DFT results

| Formula | Symmetry | Case | Theory | a-axis κph within one 100 nm crystallite [W/m·K] | b-axis lattice thermal conductivity of a single 100 nm grain [W/m·K] | c-axis κph within one 100 nm crystallite [W/m·K] |
|---|---|---|---|---|---|---|
| Na2Cu2TeO6 | C2/m | at 600 K | r2SCAN meta-GGA | 2.5 | 4.3 | 1.6 |